Computed values

Within HSE06 (VASP, on a learned potential's structure, spin orbit: False), the Ge jump along the O-Si⁴⁺-O unit around site 8 (Si-O-Si bond angles of 127° and 136°) in model D of the Si(110)-SiO2 interface at a strain of -3.0% is found to have an E_f (relative to the atom in c-Si) of 4.35 eV.
O on Ni(111) exposed to 30 L O2 at 200 K was studied in kinetic Monte Carlo on BEEF-vdW (VASP), where its O adatom coverage equals 0.23 ML.
chemisorbed oxygen on Ru(0001) with -2.5% lattice strain was studied in the mean of r²SCAN and BEEF-vdW, where its O adsorption energy at 1/4 ML coverage equals -2.70 eV, its adsorption energy E_ads of the O added between 1/4 and 1/2 ML equals -2.16 eV, its adsorption energy of oxygen on increasing the coverage from 1/2 to 1 ML equals -1.46 eV, its adsorbate-induced work function change at 1/4 ML equals 0.26 eV and its energy cost of switching the first and second atomic layers with O on the surface equals 0.00 eV/atom.
Within HSE06 (VASP, on a learned potential's structure, mesh: 2), B migration along Si²⁺–O–Si³⁺ at the Si(001)/SiO2 interface under -1.2% strain (model B, across site 19, Si–O–Si angle 148°) is found to have a site energy difference (final site minus initial site) of 0.500 eV.
B(OH) insertion into H3Si-SiH2OH was studied in CCSD(T) at the basis limit, where its ΔE‡ for insertion equals 32.13 kJ/mol, its E(products) − E(reactants) equals -181.23 kJ/mol and its ΔEST of the inserting species equals 299.75 kJ/mol.
Within HSE06 (CP2K, on relaxed structures, arrangements: 3), S hopping along Si³⁺-O-Si³⁺ at a Si(110)/SiO2 interface, model D (across 13: Si-O-Si 137°) is found to have an E_f (relative to the atom in c-Si) of 1.13 eV.
model 2 of the Σ5(310) boundary in copper doped with carbon at interstitial position 2 was studied in PET-MAD (a learned potential, grain ang: 15, relaxed ang: 11), where its segregation energy per point defect equals -0.12 eV, its grain boundary energy equals 1.20 J/m2 and its excess volume equals 0.621 Å.
Al substituting for Si in plane 3 (site 2, 4 Si neighbors) at the a-Ti0.50Si0.50/Si interface, sample 1 was studied in HSE06 + spin-orbit coupling, where its segregation energy E_seg from the bulk equals -0.69 eV and its ΦBn shift equals 0.400 eV.
Within PET-MAD (a learned potential), the S-doped Cu Σ17(530) grain boundary (tight substitutional site) is found to have a segregation energy per point defect of -0.95 eV, a grain boundary energy of 0.5 J/m2 and an excess volume of 0.597 Å.
a Σ27(552) grain boundary in Mo, second form was studied in r²SCAN (our DFT code, on a learned potential's structure, mesh ang: 45), where its grain boundary energy equals 2.413 J/m2.
Within kinetic Monte Carlo on the mean of r²SCAN and BEEF-vdW, oxygen on a monolayer of Pd on Pt(111), after 10 L of O2 at 450 K (remark: a saddle wasn't confirmed) is found to have an O adatom coverage of 0.01 ML.
Within HSE06 + spin-orbit coupling, Ga substituting for Si in plane 3 (site 4, 4 Si neighbors) at the a-Ti0.33Si0.67/Si interface, sample 2 is found to have a segregation energy E_seg from the bulk of -0.86 eV and a ΦBn shift of 0.530 eV.
a (21-30) boundary between ruthenium grains with S inserted in cavity 1 and O in cavity 3 was studied in r2SCAN, where its excess volume equals 0.764 Å and its area-specific resistance (ASR) equals 1.185 fΩ m².
Within r2SCAN, B for Si in plane 4 (site 1, with 4 Si as neighbours) at a contact of amorphous Ni0.50Si0.50 on Si, sample 1 is found to have a dopant-induced volume change of -10.2 Å³, an energy remaining after the dopant is removed of 0.00040 eV and a size of the volume change retained after the dopant is taken out of 0.052 Å³.
a (11-23) grain boundary in Ru, second form, with C in hole 1 was studied in r2SCAN, where its excess volume equals 0.408 Å and its area-specific resistance (ASR) equals 0.675 fΩ m².
Within the mean of r²SCAN and BEEF-vdW, oxygen on a monolayer of Rh on Ir(111), after 10 L of O2 at 450 K is found to have a differential E_ads(O) at final coverage of -1.51 eV and an E_ads,avg(O) of -1.79 eV.